DFT results

Q: What does HISS give for the (110) surface of K2NiF6 (Fm-3m) (11.4 Å film)?
A: The IP is 11.09 eV.

Task: estimate the DFT (r2SCAN) result for a neutral lithium interstitial in SrMoF$_{6}$ (P312, trigonal) (24-atom host supercell).
Answer: net magnetic moment of the simulation cell (spin only) 7 μ_B and largest on-site spin moment 1.488 μ_B

Task: estimate the hybrid DFT (HSE06) result for a silicon-for-vanadium substitution in paramontroseite vanadium(IV) oxide (Pnma, orthorhombic) (1-in-8 replacement).
Answer: net magnetic moment of the simulation cell (spin only) 7 μ_B and largest on-site spin moment 0.902 μ_B

Q: What does DFT (LDA) give for neutral palladium on the copper site (site 3 of 3) in PdCu$_{6}$ (R$\bar{3}$m, rhombohedral) (28-atom supercell, Cu-rich conditions) (remark: doubtful: it includes the strain energy of another functional's geometry)?
A: The formation energy is -0.50 eV.

Q: What does hybrid DFT (HSE06) give for an iodine-for-selenium substitution (5-fold site) in CaY$_{2}$Se$_{4}$ (P2/m, monoclinic) (1-in-16 replacement)?
A: The calculated largest energy gap near the Fermi level is 1.983 eV and the calculated gap between the highest occupied and lowest unoccupied levels is 0.000 eV.

Task: estimate the SG4 result for VNi (Cmmm, orthorhombic).
Answer: calculated energy band gap 0.00 eV

Q: What does DFT-PBEsol give for a neutral niobium vacancy defect in Hf$_{4}$NbN$_{4}$ (I4/m, tetragonal) (36-atom cell, μ$_{i}$ = μ$_{i}$(pure element))?
A: The formation energy is 2.22 eV.

Q: What does DFT (r2SCAN) give for a (11$\bar{2}$0) slab of kotulskite (palladium monotelluride) (slab thickness = 12.5 Å)?
A: The mean nearest-neighbour distance is 2.726 Å, the height difference between the highest and lowest nuclei in the film is 10.44 Å and the smallest interatomic separation is 2.663 Å.

Task: estimate the DFT-PBEsol result for a gallium-for-germanium substitution in Mn$_{3}$Ge (P6$_{3}$/mmc, hexagonal) (with 25% gallium).
Answer: lattice parameter a 5.079 Å, c 4.102 Å, average of the 12 shortest interatomic distances from the doping site 2.547 Å and relative change in volume per atom -0.352 %

Task: estimate the hybrid DFT (HSE06) result for a (10$\bar{1}$0)-oriented film of Sr$_{2}$Pt$_{3}$Zn$_{6}$ (thickness ≈ 13 Å, indices referred to the ordered cell, Pd substituted for the outermost Pt).
Answer: workfunction 3.06 eV

Task: estimate the TM result for a neutral arsenic vacancy defect in ordered In$_{0.25}$Al$_{0.75}$As$_{0.5}$Sb$_{0.5}$ (P$\bar{4}$m2, tetragonal) (32-atom cell, μ$_{i}$ = μ$_{i}$(pure element)) (remark: doubtful: it includes the strain energy of another functional's geometry).
Answer: formation energy 3.13 eV

Task: estimate the hybrid DFT (HSE06) result for the (010) Rb$_{2}$SrSn$_{2}$Se$_{4}$ surface (C2/m, monoclinic) (slab thickness = 8.4 Å).
Answer: γ$_{surf}$ 0.24 J/m^2

Q: What does hybrid DFT (HSE06) give for the (100) surface of PtZn3 (I4/mmm) (3.8 Å film) (remark: doubtful)?
A: The density of states within about 0.2 eV of the Fermi energy is 0.381 states/eV per atom.

Q: What does DFT-PBEsol give for LiLaRhSi$_{2}$ (F222, orthorhombic) (remark: doubtful: it relaxed to a cell whose proportions differ from the given one's by over 8%)?
A: The density of states within about 0.4 eV of the Fermi energy is 0.594 states/eV per atom, the G$_{H}$ is 53.13 GPa, the Hill-averaged Young's modulus is 137.1 GPa, the isotropic Poisson ratio (VRH) is 0.290, the longitudinal sound velocity v$_{l}$ (polycrystalline) is 5.549 km s⁻¹ and the polycrystalline shear wave velocity is 3.018 km s⁻¹.

Q: What does DFT-PBEsol give for the (110) surface of InBN2 (I-42d) (4.8 Å film)?
A: The electron affinity (EA) is 4.35 eV.

Task: estimate the OFR2 result for Hf$_{5}$Si$_{3}$ (P6$_{3}$/mcm, hexagonal).
Answer: density of states within about 0.4 eV of the Fermi energy 0.483 states/eV per atom

Q: What does r²SCAN+D3(BJ) give for Hf3VS4Se4 (Pm)?
A: The density of states within about 0.4 eV of the Fermi energy is 0.288 states/eV per atom, the spin polarization P close to the Fermi level is 68.46 % and the largest on-site spin moment is 1.412 μ_B.

Task: estimate the HISS result for a neutral antimony vacancy defect in ordered ScAs$_{0.5}$Sb$_{0.5}$ (P6$_{3}$/mmc, hexagonal) (32-atom host supercell).
Answer: density of states within about 0.4 eV of the Fermi energy 0.238 states/eV per atom

Task: estimate the DFT (r2SCAN) result for the (001) HfMoGe surface (Pnma, orthorhombic) (slab thickness = 12.4 Å).
Answer: density of states within about 0.2 eV of the Fermi energy 0.512 states/eV per atom

Task: estimate the r²SCAN+rVV10 result for a neutral carbon interstitial in Zr$_{2}$FeSi$_{2}$ (C2/m, monoclinic) (30-atom cell, μ$_{i}$ = μ$_{i}$(pure element)).
Answer: formation energy 0.85 eV

Q: What does optB86b-vdW give for the (010) B$_{5}$P$_{2}$AsSb$_{2}$ surface (Imm2, orthorhombic) (slab thickness = 6.8 Å)?
A: The IP is 4.94 eV.

Q: What does hybrid DFT (HSE06) give for the (110) YbHg surface (Pm$\bar{3}$m, cubic) (slab thickness = 15.6 Å) (remark: doubtful: it includes the strain energy of another functional's geometry)?
A: The γ$_{surf}$ is 0.70 J/m^2.

Task: estimate the BEEF-vdW result for the (001) Fe$_{4}$Co surface (Fmmm, orthorhombic) (slab thickness = 9.9 Å).
Answer: magnetic moment per atom 2.47 Bohr magnetons per atom

Task: estimate the hybrid DFT (HSE06) result for the (110) Hf$_{5}$MoFe$_{4}$ surface (P4/mmm, tetragonal) (slab thickness = 8.8 Å) (remark: doubtful).
Answer: workfunction 4.46 eV